Computed values

Task: estimate the hybrid DFT (HSE06) result for the (010) surface of BaV2O6 (space group C2/m) (ending in BaV2O6 over BaV2O6, from the bulk band edges).
Answer: valence band maximum below the vacuum level 7.76 eV

Q: What does r²SCAN with HSE06 band edges give for the N_O defect in Mg2BO3F (space group Pnma, no. 62) (4c site at fractional coordinates (0.24, 0.25, 0.0), growth optimized for forming this defect)?
A: The ΔHf (EF = E_VBM + Eg/2) is 2.39 eV.

Task: estimate the r²SCAN+rVV10 result for C7H11MnN2O4P (space group P21, no. 4).
Answer: average volume per atom 9.2 Å3/atom

Q: What does hybrid DFT (HSE06) give for the v_Mo defect in strontium molybdenum nitride (Sr5Mo2N7) (space group P-1, no. 2) (crystallographic site 2i, (x, y, z) = (0.38, 0.79, 0.41))?
A: The acceptor ionization energy (0/-) is 1.42 eV and the trap depth Ec − Et (0/-) is 0.67 eV.

Q: What does hybrid DFT (HSE06) give for defect chalcopyrite In2ZnSe4 (110) (terminated by a half layer of ZnIn over Se, from the bulk band edges)?
A: The electron affinity (EA) is 4.31 eV.

Q: What does hybrid DFT (HSE06) give for the v_O defect in Ba2BO3Br (space group P-3m1, no. 164) (remark: further charges may be stable)?
A: The trap level Et − Ev (2+/+) is 2.80 eV, the trap depth Ec − Et (2+/+) is 2.09 eV, the trap level Et − Ev (+/0) is 3.25 eV and the donor ionization energy (+/0) is 1.64 eV.

Task: estimate the DFT (r2SCAN) result for the (B_Ta + Ta_B) defect complex in tantalum boride (TaB) (space group Cmcm, no. 63) (charge: 0) (remark: ends as another defect, in which an exchanged atom lies far from the site that it was given).
Answer: antisite pair formation energy (nearby sites) 10.56 eV

Task: estimate the r²SCAN+rVV10 with HSE06 band edges result for the v_O defect in C10H8Dy2N4O14S (space group C2/c, no. 15) (8f (0.24, 0.4, 0.68), at equilibrium with the competing phases the host would decompose into) (remark: further charges may be stable).
Answer: formation energy at the VBM for charge state +2 -1.87 eV and formation energy at the VBM for charge state 0 1.62 eV

Q: What does hybrid DFT (HSE06) give for the O_As defect in AlCdAsSe (space group R3m, no. 160)?
A: The trap level Et − Ev (+/-) is 1.20 eV and the trap depth Ec − Et (+/-) is 0.80 eV.

Q: What does hybrid DFT (HSE06) give for tetragonal WBaO4 (001) (terminated by 2 O over BaW, from the bulk band edges)?
A: The valence band maximum below the vacuum level is 8.11 eV.

Task: estimate the r²SCAN+rVV10 result for La6C2N (space group C2/m, no. 12).
Answer: average volume per atom 27.0 Å3/atom

Task: estimate the r²SCAN+rVV10 result for C9H8MnO6 (space group P21, no. 4).
Answer: calculated Eg (monolayer) 2.34 eV and calculated lowest single-layer direct bandgap 2.35 eV

Q: What does r²SCAN+rVV10 with HSE06 band edges give for the v_S defect in GeSeS (space group P21/c, no. 14) (Δμ at the growth limit of lowest defect ΔHf)?
A: The ΔHf (EF = E_VBM + Eg/2) is 0.92 eV.

Q: What does r²SCAN+rVV10 give for LaHBrCl (space group R3m, no. 160)?
A: The layer exfoliation energy is 12.1 meV/Å², the energy per atom required to isolate a layer from the bulk is 43 meV atom⁻¹, the vacuum level difference between the two sides of the monolayer is 0.09 eV and the overall nucleus-to-nucleus thickness of the 2D sheet is 3.73 Å.

Q: What does DFT (r2SCAN) give for the (221) surface of CuMgO2 (space group Cmme) (ending in half a plane of O over half a plane of Cu, half a plane of O and Mg2O2)?
A: The sphere-integrated magnetisation of the outermost copper atoms is 0.41 μB.

Q: What does r²SCAN+rVV10 give for praseodymium cobalt iodide (Pr2Co2I) (space group P63/mmc, no. 194) (remark: 4f levels left out)?
A: The calculated fundamental gap including spin–orbit effects is 0.00 eV.

Task: estimate the CCSD(T) embedded in RPA+ result for diffusion of interstitial Cr in zinc blende BAs (neutral) (remark: At the highest saddle the closed shell isn't the lowest electronic state; If the spin changes on the way, to 4 unpaired electrons, the barrier in r2SCAN could be as low as 1.86 eV; If the spin changes on the way, to 4 unpaired electrons, the barrier in HSE06 could be as low as 1.51 eV; If the spin changes on the way, to 2 unpaired electrons, the barrier in r2SCAN in the smaller cell could be as low as 2.58 eV; HSE06's own value at that k-point differs by 0.35 eV from that with the cell's usual sampling, so the defect's levels disperse or its state differs; The region's orbitals weren't clearly set apart from the rest in both structures, so the two regions may not be alike; The program warned of embedding_open_shell_cut; this method missed its lab check).
Answer: barrier to long-range migration in 3D 3.44 eV

Task: estimate the hybrid DFT (HSE06) result for the Ga_Ge–N_O center in rutile GeO2 (space group P42/mnm, no. 136) (remark: Ga_Ge–N_O(+3) has rearranged away from the named sites; the host may rearrange around N_O(+4)).
Answer: pairing energy (positive if bound) for Ga_Ge (q = -1) + N_O (q = +4) ⇌ (Ga_Ge-N_O) (q = +3) 2.83 eV

Q: What does DFT (r2SCAN) give for the (111) surface of lanthanum magnesium oxide (La2MgO4) (space group Cmce, no. 64) (terminated by O over La, La, O and O)?
A: The shift of the outer O atoms toward the vacuum, relative to the slab midplane is 0.13 Å.

Task: estimate the hybrid DFT (HSE06) result for the v_W defect in 2H-WS2 (space group P63/mmc, no. 194).
Answer: acceptor ionization energy (0/-) 0.25 eV, trap depth Ec − Et (0/-) 1.26 eV, trap level Et − Ev (-/2-) 0.81 eV and trap depth Ec − Et (-/2-) 0.70 eV

Task: estimate the r²SCAN+rVV10 with HSE06 band edges result for the Li_Cd defect in chalcopyrite SnCdAs2 (Δμ at the growth limit of lowest defect ΔHf).
Answer: formation energy at the VBM for charge state 0 0.63 eV and formation energy at the VBM for charge state -1 0.65 eV

Task: estimate the r²SCAN+rVV10 result for the (010) surface of Pd(SO4)2 (space group C2/m) (ending in 2 O over PdS2O4).
Answer: surface energy γ 0.13 J/m2

Task: estimate the DFT (r2SCAN) result for the (Cu_La + La_Cu) defect complex in lanthanum copper oxide (La2CuO4) (space group Cmce, no. 64) (charge: 0).
Answer: antisite pair formation energy (nearby sites) 3.70 eV

Q: What does r²SCAN+U give for a neutral O vacancy in TiVO4 (space group C2/m) (site 4i at 0.13 0 0.51, O-rich)?
A: The defect formation energy is 3.99 eV.